DFT results

| crystal | case | method | remark | share of the assigned vibration in the band [%] |
|---|---|---|---|---|
| (101) surface of α-cristobalite SiO2 with 4.9 Q³ silanols/nm² | band of the rock of SiH2 bonded to I and O (mixed with the twist of SiH2 bonded to I and O; skeletal bend at SiH2 bonded to I and O; one mode per cell) at the reacting site before the step O-SiH2I* + H2O → O-SiH2(OH)* + HI (earlier: SiH2I2 binds at O-H and loses I as HI), cell area 1.6 nm² | r2SCAN+rVV10 | - | 61 |
| Si0.5Ge0.5(100), with OH on each dimer's Si and H on its Ge, on alternate sides of the row | band of the bend of GeH bonded to three Si (mixed with the bend of GeH bonded to two Ge and Si; 2 modes per cell), cell area 1.2 nm² | r2SCAN+rVV10 | one random arrangement of the alloy | 71 |